Computed values

a near-interface Ge DB (three O back bonds) in nitrided GeO2 on Ge(001) (5.1 Å into the amorphous GeO2 from interface 1, total charge +1, reaction: Ge-H + H on an anion → bare Ge + H2) was studied in r2SCAN (remark: one path at one site in one model; not checked against measurements), where its initial-state energy E_IS referenced to an isolated neutral DB, H2(g) and a hole at the germanium valence band edge equals -0.77 eV. Within HSE06, a Si dangling bond (backed by two O and one Ge) near the interface of SiO2 on Ge(001) (1.1 Å into the amorphous SiO2 from interface 2, total charge +1, reaction: Si-H + H on an anion → bare Si + H2) (remark: one path at one site in one model; the bonds that change differ from those named; the reactants have a lower arrangement; this method missed its lab check) is found to have an initial-state energy E_IS referenced to an isolated neutral DB, H2(g) and a hole at the germanium valence band edge of -0.64 eV.